Simulation summary

| Compound | Symmetry | System | Functional | Remark | Result |
|---|---|---|---|---|---|
| germanium monoxide | - | sheet | HSE06 | - | ionisation energy 6.27 eV |
| CoV₈ | I4/mmm | - | HSE06 | doubtful: it includes the strain energy of another functional's geometry | heat of formation -0.03 eV atom⁻¹ |
| wurtzite-derived Mg2SbN3 | Cmc21 | (100) surface, 5.1 Å film | vdW-DF3-opt2 | doubtful: it includes the strain energy of another functional's geometry | surface energy γ 1.47 J m⁻² |
| CuFePt | Imm2 | - | EAM (force field) | - | cell volume per atom 12.1 Å³ per atom |
| C₆GeSi₅ | Cm | - | LDA | - | density of electronic states g(E) within roughly 0.4 eV on either side of the Fermi level 0.082 states/eV per atom |
| (010) Au₂GaTe₃ surface | Cc | thickness t = 13.1 Å | r2SCAN+SOC | - | density of electronic states g(E) within roughly 0.2 eV on either side of the Fermi level 0.485 states/eV per atom |
| (101̄1) Al₃Co₂ surface | R3̄m | thickness t = 9.4 Å | r2SCAN+rVV10 | - | vacuum work function 4.31 eV |
| Ba₃Ni₂O₆ | I4/mmm | cadmium at the nickel position, substitution level 1/8 | r²SCAN | - | density of electronic states g(E) within roughly 0.4 eV on either side of the Fermi level 0.397 states/eV per atom; DOS spin polarization near EF 19.36 %; net μ_spin per cell 10.01 μ_B; highest spin magnetic moment among all atomic sites 1.712 μ_B |
| Cr4VTe8 | P-3m1 | Bi substituting for Te (3-fold site), 1 in 16 | r²SCAN | doubtful | net μ_spin per cell 27.81 μ_B |
| SeTi₃ | P1 | sulfur at the selenium position, substitution level 1/8 | r2SCAN+D3(BJ)-ATM | - | density of electronic states g(E) within roughly 0.4 eV on either side of the Fermi level 0.770 states/eV per atom |
| Ba₈InMg₂Sn | I4/mmm | - | BLYP | - | density of electronic states g(E) within roughly 0.4 eV on either side of the Fermi level 0.903 states/eV per atom |
| (100) CaGePtSi₂ surface | I4mm | thickness t = 10.7 Å | MGGAC | - | vacuum work function 4.14 eV |
| Ag₅Ba₆Pd | C2/m | neutral silver-site vacancy (next to 4 Ag, 8 Ba and 2 Pd), 36-atom supercell, referenced to the pure elements | r²SCAN | - | formation energy E_f 0.39 eV |
| CHf₂Zn | - | (10-10) film, ~8 Å thick, indexed on the ordered crystal's axes, outermost Zn replaced by In | HSE06 | - | calculated Eg 0.00 eV |
| La₆NS₂Se₃ | C2/m | neutral lanthanum-site vacancy (site 2 of 2), cell size N_atoms = 36 | r²SCAN | - | average outward relaxation of the first-neighbor shell around the defect 0.066 Å; displacement d_max of the most displaced host atom 0.407 Å |
| dinickel boride | I4/mcm | indium at the boron position, substitution level 1/8 | WC | doubtful: it includes the strain energy of another functional's geometry | energy of substitution 4.44 eV |
| HgPb₂Te₄Zn | P2/m | - | PBEsol | - | cell volume per atom 28.9 Å³ per atom |
| Nb₄Ti₄Zn | I4/mmm | neutral zinc-on-niobium antisite, cell size N_atoms = 27 | optB88-vdW | - | density of electronic states g(E) within roughly 0.4 eV on either side of the Fermi level 1.188 states/eV per atom |
| Ir₃W | Pm3̄m | - | MACE-MPA-0 (machine-learned potential) | - | heat of formation -0.29 eV atom⁻¹ |
| NbS | P3m1 | In substituting for Nb, 1 in 18 | PET-OMAD-S (machine-learned potential) | - | energy of substitution 2.91 eV |
| (001) Al₈Ir₂V surface | Immm | thickness t = 5.5 Å | HSE06 | - | calculated Eg 0.00 eV |
| Ta8W | I4/mmm | neutral W-on-Ta antisite (14-fold site), 27-atom cell, W-rich | PBEsol | - | formation energy E_f -0.09 eV |
| PbPdO2 | Imma | Cr substituting for Pd, 1 in 8 | HSE06 | - | density of electronic states g(E) within roughly 0.4 eV on either side of the Fermi level 0.003 states/eV per atom; net μ_spin per cell 4 μ_B; highest spin magnetic moment among all atomic sites 3.121 μ_B |
| CsCuSe₃Zr | Cmcm | neutral zirconium-site vacancy, cell size N_atoms = 36 | r²SCAN | doubtful: the moment doesn't fit the electron count, so bands are partly filled on this k-mesh | net μ_spin per cell 0.667 μ_B; highest spin magnetic moment among all atomic sites 0.065 μ_B |